Calculated properties

Chromium incorporated on the aluminum sublattice in AlN (charge +2, spin 1/2, about Cs symmetry, nucleus: Al with 4 N at 1.86 to 1.99 Å, 3.11 Å from the atom with the most spin, mean of 4 alike) was studied in DD-PBE0 on HSE06 geometries, where its ²⁷Al quadrupolar coupling constant equals 9.67 MHz and its atomic spin population (Voronoi partitioning) equals 0.005 electrons.
Beryllium incorporated on the aluminum sublattice in alpha-Al2O3 (#167) (charge +2, spin 3/2, about C3 symmetry, nucleus: Al with 6 O at 1.85 to 1.97 Å, 1.92 Å from the atom with the most spin, mean of 3 alike) was studied in PBEsol on HSE06 geometries (remark: the sign means little, as η is near 1), where its ²⁷Al quadrupolar coupling constant equals -2.49 MHz.